{"compound": "dried amorphous SiO2, with strained, exposed Si and 1.4 free OH per nm²", "system": "O atom (bonded to Ru, and to Si of the surface) of intact adsorbed RuO4, coverage 0.69 per nm²", "method": "HSE06 ΔSCF on r2SCAN+rVV10 geometries", "remark": "its lab check passed, but had no case like this; one small patch, and a learned potential made the glass; the surface is metastable, as it has a lower form; less sure, as electrons probably drifted into a level that the hole pulls down", "O 1s XPS peak position on a binding-energy scale zeroed at the adsorbate-free surface's vacuum level and calibrated with one measured line [eV]": 538.66, "O 1s CLS relative to the substrate component [eV]": 0.50}